DFT results

Q: What does r2SCAN meta-GGA give for YInS3 (Pnma)?
A: The formation energy is -1.54 eV per atom.

Task: estimate the r2SCAN meta-GGA result for Zr30In4BCBi18 (P31m).
Answer: formation energy -0.49 eV per atom

Task: estimate the DFT-LDA result for Ac2Pd6Si (Pmmn).
Answer: formation energy -0.85 eV per atom

Q: What does r2SCAN meta-GGA give for GeNb2Mo4S12 (Pnnm)?
A: The formation energy is -0.99 eV per atom.

Q: What does HSE06 hybrid DFT give for Mg2Ti3O8 (P6_3mc)?
A: The formation energy is -3.08 eV per atom.

Q: What does r2SCAN meta-GGA give for Y3Cd2Ga4Ge2 (P-3m1)?
A: The formation energy is -0.58 eV per atom.

Q: What does r2SCAN meta-GGA give for NiIr3 (P63/mmc)?
A: The formation energy is 0.09 eV per atom.

Task: estimate the r2SCAN meta-GGA result for Ir8O (R-3m).
Answer: formation energy 0.13 eV per atom

Task: estimate the HSE06 hybrid DFT result for Ba2InAlO5 (Imma).
Answer: formation energy -2.61 eV per atom

Q: What does r2SCAN meta-GGA give for Mn5Ge4O18 (C2/m)?
A: The formation energy is -1.88 eV per atom.

Q: What does r2SCAN+rVV10 give for Ag16Cd7Mn2Sn7Te24S6I2 (Cm)?
A: The formation energy is -0.27 eV per atom.

Task: estimate the r2SCAN meta-GGA result for Au2Ti6N5 (R-3m).
Answer: formation energy -1.58 eV per atom